Calculated properties

rev-vdW-DF2 gives the elementary step CoH(PF3)4* → Co(PF3)4* + H* on the H-precovered (8.1 per nm²) Si-terminated CoSi2(111) surface (cell cross-section 1.49 nm^2) (remark: the layer has a lower arrangement that the search missed) a Co-H distance in the transition state (breaking bond) of 1.88 Å, a magnitude of the transition state's imaginary frequency (rigid slab) of 485 cm-1, a net Bader charge on the adsorbate in the transition state of -0.56 e and a zero-point correction to the forward barrier of -0.13 eV.

DFT (r2SCAN) predicts that an O atom (bonded to 1 In, 1 Ga and 1 Zn; 4.00 Å from the defect) at interstitial H (charge +1; as a hydroxyl; nearest metals Zn at 2.2 Å, Zn at 2.6 Å, Ga at 2.7 Å, Ga at 2.8 Å and In at 2.9 Å) in non-crystalline In–Ga–Zn oxide with [In]:[Ga]:[Zn] = 1:2:1 (remark: such values missed their lab check; a learned potential made the glass) has a quadrupole coupling C_Q of ¹⁷O of 3.18 MHz and a field-gradient asymmetry η of 0.29.

DFT (r2SCAN) predicts that an O atom (bonded to 1 In, 1 Ga and 2 Zn; 3.09 Å from the defect) at an O vacancy (charge 0; the missing O was bonded to 3 In and 1 Zn; nearest metals In at 1.9 Å, Zn at 1.9 Å, In at 2.1 Å, In at 3.2 Å and Zn at 3.5 Å) in non-crystalline In–Ga–Zn oxide with [In]:[Ga]:[Zn] = 3:2:1 (remark: such values missed their lab check; a learned potential made the glass; it may ionize in a larger cell) has a quadrupole coupling C_Q of ¹⁷O of 2.39 MHz and a field-gradient asymmetry η of 0.60.

r2SCAN on HSE06 geometries gives interstitial Na paired with substitutional Al on the Si site (Na_i–Al_Si) in low quartz (SiO2) (charge +1, spin 1/2, about C1 symmetry, nucleus: Si with 4 O at 1.60 to 1.62 Å, 3.57 Å from the atom with the most spin) (remark: HSE06, which gave the structure, may spread the hole too far) a net spin on the atom (in its Voronoi cell) of -0.002 electrons.

r2SCAN + Landauer transport gives NiAl (CsCl prototype) with Al replaced by Co at the Σ5 [001](210) STGB (2.73 at/nm² of solute) (remark: this method missed its lab check on pure metals' clean boundaries; what a magnetic solute adds depends strongly on the functional; the functionals differ on the solute's moment; may not be converged) a specific resistance of one spin channel alone (spin up) of 1.91 fΩ m² and a specific resistance of one spin channel alone (spin down) of 2.24 fΩ m².

DFT-PBEsol predicts that the band of the symmetric Hf-Cl stretch of Cl bonded to Hf (one mode per cell) at the reacting site after the step O-H* + HfCl4 → O-HfCl3* + HCl on β-Si3N4(0001) with 6.0 OH and 6.0 NH per nm² (1.5 nm² cell) (remark: not checked against measurements; the product may have lower forms; less sure, as it couples to atoms that were held; rough, from few k-points) has an infrared intensity (per cell, summed over both in-plane directions) of 41 km/mol.

TASK predicts that a Si vacancy near the interface of Al2O3 on 4H-SiC(0001) (4.0 Å into the 4H-SiC from interface 2, the C face, (000-1), of 4H-SiC against Al2O3, at a site bonded to 4 C) (remark: one site in one model; a metastable level in HSE06; the defect moves or rebonds away from this site; includes a wider rearrangement of the stack; involves a charge that breaks a bond of the interface's own; the same calculation in HSE06 missed its lab check) has a transition level above valence band of 4H-SiC (+1/0) of 1.06 eV.

DFT-PBEsol gives the band of the C-C stretch of CH bonded to two C and Ru (mixed with the bend of CH bonded to two C and two Ru; bend of CH bonded to two C and Ru; the 2nd highest in wavenumber of 3 such; one mode per cell) at the reacting site after the step RuCp2 → C10H9Ru* + H* (RuCp2 dissociates at a C-H bond of a ring) on Ru(0001), with a quarter layer of O in hcp hollows (2×2) (1.0 nm² cell) (remark: such values missed their lab check in r2SCAN+rVV10; the product may have lower forms) a harmonic wavenumber of 1296 cm-1.